Computed values

formula, space group, case, functional, result
TlNi3S4, Fmm2, -, r²SCAN, volumetric mass density 4.61 g/cc; cohesive energy per atom 3.88 eV/atom; N(E_F) 0.474 per eV per atom
MgSc4Al6O16, Cm, -, r²SCAN, volumetric mass density 3.46 g/cc; E_hull (compound itself excluded from the hull) 75 meV/atom; cohesive energy per atom 6.56 eV/atom
GaIn15N16, I-43m, -, r2SCAN+rVV10, volumetric mass density 6.88 g/cc; E_hull (compound itself excluded from the hull) 21 meV/atom; cohesive energy per atom 3.88 eV/atom
SnMgAgKO4, P2_1/c, -, r2SCAN+rVV10, volumetric mass density 5.56 g/cc; E_hull (compound itself excluded from the hull) 6 meV/atom; cohesive energy per atom 4.46 eV/atom
Sc4SiS2, Cmcm, -, r²SCAN, volumetric mass density 3.35 g/cc; E_hull (compound itself excluded from the hull) 35 meV/atom; cohesive energy per atom 5.30 eV/atom; N(E_F) 0.66 per eV per atom
MgSrSi, Pnma, -, r²SCAN, volumetric mass density 3.07 g/cc; E_hull (compound itself excluded from the hull) 13 meV/atom; cohesive energy per atom 3.19 eV/atom
TaBa2TlO6, Fm-3m, -, r²SCAN, volumetric mass density 8.37 g/cc; E_hull (compound itself excluded from the hull) -35 meV/atom; cohesive energy per atom 5.77 eV/atom
SrTiV2O8, C2/c, no spin, r²SCAN, volumetric mass density 3.55 g/cc; cohesive energy per atom 6.16 eV/atom